Computed values

| formula | symmetry | case | observed | theory | remark | result |
|---|---|---|---|---|---|---|
| Ni2CuIn5 | Imm2 | at 16 GPa | - | r2SCAN | - | lattice parameter a 3.006 angstrom; length of lattice vector b 4.120 angstrom; lattice constant c 21.51 angstrom; ρ_calc 9.413 g cm⁻³; avg. NN distance r_NN 2.593 angstrom; minimum first-shell distance around In 2.551 angstrom |
| tetragonal Nb₂Rh₂In | I4/mmm | - | - | MACE-MPA-0 (machine-learned potential) | - | average volume per atom 16.9 Å^3/atom |
| trigonal magnesium orthosilicate (Mg₂SiO₄) | P3̄m1 | [11̄00] axis strained uniaxially by -1.5% | unstrained Mg2SiO4 (forsterite, Pnma): band gap 8.8 eV (298 K, approximate value) | PBEsol | - | theoretical minimum direct band gap 4.713 eV |
| orthorhombic Ba₃CdO₄ | Amm2 | - | - | r2SCAN | - | strong-absorption onset (α = 10 μm⁻¹) 2.682 eV; reflectance R at λ = 589 nm 15.60 %; index of refraction at 589 nm 2.278; extinction coefficient κ (λ = 589 nm) 0.226; index of refraction at 193 nm 2.144; extinction coefficient κ (λ = 193 nm) 0.815 |
| rhombohedral Pb₃ZnTe₄ | R3̄m | - | - | r2SCAN | - | heat of formation -0.41 eV atom⁻¹ |
| tetragonal barium thioaluminate (BaAl₂S₄) | I422 | - | - | vdW-DF2 | - | heat of formation -1.79 eV atom⁻¹ |
| Nb12WO33 | C2 | -1% biaxial strain in the (100) plane | - | SevenNet-0 (machine-learned potential) | - | strain-induced change in total energy 1.813 meV atom⁻¹; ⟨σ_∥⟩ (tension positive) -1.990 GPa |
| tetragonal Nb₃B₂ | P4/mbm | - | band gap 0 eV (metallic, no gap) | AM05 | - | theoretical energy band gap 0.00 eV |
| orthorhombic CuPdAgIn | Pmm2 | - | - | SevenNet-0 (machine-learned potential) | - | B_0 107 GPa |
| monoclinic Be₂HgZnTeSe₃ | Cm | +1.6% (001) biaxial strain | - | r2SCAN | - | theoretical minimum direct band gap 0.895 eV |
| cubic Ba₂PtNiO₆ | Fm3̄m | - | - | MACE-MPA-0 (machine-learned potential) | - | average volume per atom 13.7 Å^3/atom |
| rhombohedral Al₃Se₂ | R3̄m | - | - | PBEsol | - | DOS near E_F (about ±0.2 eV) 0.307 states/eV per atom |
| W3Pt | Pm-3n | - | - | optB88-vdW | doubtful: it includes the strain energy of another functional's geometry | heat of formation 0.02 eV atom⁻¹ |
| TiMnTe4 | P-3m1 | +3% biaxial strain in the (0001) plane | - | rev-vdW-DF2 | - | lattice parameter a 3.877 angstrom; lattice constant c 12.21 angstrom; ρ_calc 6.404 g cm⁻³; avg. NN distance r_NN 2.735 angstrom; minimum first-shell distance around Ti 2.790 angstrom; longest Ti–neighbour distance in the first coordination sphere 2.790 angstrom |
| magnesium metasilicate post-perovskite | Cmcm | [100] axis strained uniaxially by +1.2% | unstrained MgSiO3 (enstatite, Pbca): band gap 8.8 eV (300 K, normal-incidence specular reflectance) | AK13 | - | theoretical minimum direct band gap 6.383 eV |
| MgGa2SiO6 | P-6m2 | - | - | rev-vdW-DF2 | - | average volume per atom 10.2 Å^3/atom |